r2SCAN predicts that wurtzite-derived Mg<sub>2</sub>SbN<sub>3</sub> has an occupation n_5s per Sb atom of 1.1, a normalized first moment of the occupied Sb 5s projected density of states about the VBM of -10.67 eV, an occupation n_5p per Sb atom of 1.4, a normalized first moment of the occupied Sb 5p projected density of states about the VBM of -3.74 eV, an occupation n_2p per N atom of 4.7 and a normalized first moment of the occupied N 2p projected density of states about the VBM of -1.94 eV.

r2SCAN predicts that Ba4BiIr3O12 (C2/m) has a largest on-site spin moment (sphere-integrated) of 0.48 Bohr magnetons.

r2SCAN gives PrTa3O9 (P21/m) a m*<sub>DOS</sub> (electrons) of 1.1 m_0, a conduction band effective density of states N<sub>c</sub> at room temperature of 2.8e+19 per cm³, a CB1–CB2 separation of 0.15 eV, a valence-band hole effective mass of 4.3 m_0, a valence-band density-of-states effective mass of 11 m_0 and an effective density of states at the valence band edge at room temperature of 9.1e+20 per cm³.

r2SCAN gives titanium iridium boride (Ti<sub>2</sub>IrB<sub>2</sub>) (#127) an E<sub>form</sub> of -1.02 eV atom⁻¹.

r2SCAN gives Sr2MgSnO5 (Cmc21) a m<sub>e</sub>* along a of 0.32 m_0, an electron effective mass along b of 0.37 m_0 and a m<sub>e</sub>*[001] of 0.44 m_0.

r2SCAN+rVV10 predicts that ordered K<sub>1.5</sub>Na<sub>0.5</sub>HfSe<sub>3</sub> (#12) has a cell volume per atom of 26.5 Å³/atom.

r2SCAN gives intermetallic Y<sub>3</sub>Mg<sub>2</sub>Rh<sub>3</sub>Zn (#38) a ρλ product along the least favorable axis of 22.4 ×10⁻¹⁶ Ω m².

r2SCAN+U gives CsSrMoF6 (Imma) an average spin moment per Mo atom including induced moments of 3 Bohr magnetons.

r2SCAN+rVV10 gives SrIn2As (Amm2) a reflectivity at 450 nm of 55 %, a reflectivity at 550 nm of 52 %, a reflectivity at 633 nm of 51 % and a reflectivity at 650 nm of 51 %.

r2SCAN+U predicts that strontium lanthanum chromium oxide (SrLaCrO<sub>4</sub>) (#107) has a m*<sub>DOS</sub> (electrons) of 0.73 m_0, a conduction band effective density of states N<sub>c</sub> at room temperature of 1.6e+19 per cm³, a gap to the next-higher conduction band in the same spin channel of 0.51 eV, a valence-band hole effective mass of 4.1 m_0, a valence-band density-of-states effective mass of 6.9 m_0 and an effective density of states at the valence band edge at room temperature of 4.6e+20 per cm³.

r2SCAN gives lanthanum tin nitride (La<sub>7</sub>Sn<sub>3</sub>N<sub>2</sub>) (#65) (remark: metallic, and in good metals electrons carry most of the heat) a Pugh's ductility index (B/G) of 2.01, a longitudinal sound velocity of 3.84 km s⁻¹, a shear-wave speed c<sub>s</sub> of 2.10 km s⁻¹, a mean sound velocity v<sub>m</sub> of 2.34 km s⁻¹, a characteristic Debye temperature Θ of 231 K and an amorphous limit of the lattice thermal conductivity of 0.49 W/(m·K).

r2SCAN predicts that intermetallic PdInGa (#62) has an E<sub>form</sub> of -0.43 eV atom⁻¹.

r2SCAN+U+rVV10 predicts that KCu2Cl4 (Fddd) has an unscreened plasma frequency of 1.25 eV, an RMS Fermi velocity of 1.31 ×10⁵ m/s, a ρλ of 45.4 ×10⁻¹⁶ Ω m², a lowest Drude plasma frequency of 0.13 eV, a maximum plasma frequency of 1.59 eV and a resistivity–mean free path product along the best axis of 27.9 ×10⁻¹⁶ Ω m².

r2SCAN gives yttrium copper selenide (YCu<sub>2</sub>Se<sub>3</sub>) (#12) a ratio of absorption cross-section to particle volume for a small sphere suspended in water at wavelengths of 400 to 700 nm of 7.6 μm²/μm³ and a ratio of absorption cross-section to particle volume for a small sphere suspended in water at wavelengths of 700 to 1350 nm of 12 μm²/μm³.

r2SCAN+U gives cadmium nickel fluoride (CdNiF<sub>4</sub>) (#65) a hole effective mass along a of 1.6 m_0, an effective mass of holes in the c direction of 1.9 m_0 and a b-axis hole mass m<sub>h</sub>,b of 2.7 m_0.

r2SCAN gives intermetallic Mg<sub>4</sub>RhAu<sub>3</sub> (#123) an E<sub>form</sub> of -0.59 eV atom⁻¹.